| Formula | Space group | System | Functional | Remark | Result |
|---|---|---|---|---|---|
| tetragonal SrTiO3 | I4/mcm | vacancy of O next to a vacancy of Ti, charge -1, spin 1/2, on the O site with 4 Sr and 2 Ti at a mean 2.49 Å, about C1 symmetry, nucleus: Sr with 12 O at 2.64 to 3.02 Å, 3.02 Å from the atom with the most spin | DFT-HSE06 | this charge is never the stable one; some of the distortion may be the host's own; the isotropic part lacks core polarization | isotropic HFC of ⁸⁷Sr 0.57 MHz; axial hyperfine constant b(⁸⁷Sr) (with A∥ = a + 2b) -0.24 MHz |
| amorphous 1:1:2 indium-gallium-zinc oxide | - | O atom (bonded to 1 Ga and 3 Zn; 3.49 Å from the defect) at interstitial H (charge -1; as a hydroxyl; nearest metals Zn at 2.5 Å, In at 2.6 Å, Zn at 2.6 Å, Zn at 2.9 Å and Zn at 3.0 Å) | DFT-r2SCAN | not checked against measurements; a learned potential made the glass; it may ionize in a larger cell; metals trap two of the electrons, and in HSE06 such forms are almost never as stable as charge +1; includes a lasting rearrangement of the glass; without the cell's charged background, about 0.2 eV higher per unit of positive charge; with the core hole its sign may differ | initial-state oxygen 1s core-electron binding energy minus its mean value in the film without defects 0.29 eV; initial-state ΔBE(O 1s) vs. the same atom without the defect -0.06 eV |
| parallel bilayer of ZrS2 on GaSe in AbbA AbC stacking | - | stacking order: bottom → top, anions: uppercase, in-plane lattices: strained to match | rev-vdW-DF2 | not checked against measurements; sensitive to the choice of valence shells | stacking energy relative to AbbA BcA 68.03 meV per unit cell; distance from the top atomic plane of the lower layer to the bottom atomic plane of the upper layer 3.624 angstrom |
| rutile TiO2 with 2 Al for Ti and 1 O vacancy in 16 formula units | - | lowest arrangement found, (001) film at 0% biaxial strain, space group Cm, the ideal rutile cell's axes a ≤ b | DFT-PBEsol | not checked against measurements | length of lattice vector a 4.580 angstrom; cell length b 4.580 angstrom; unit-cell edge length c 2.933 angstrom; V$_{f}$.u. 30.76 Å3; greatest deviation of any interaxial angle from 90° 1.1 degrees |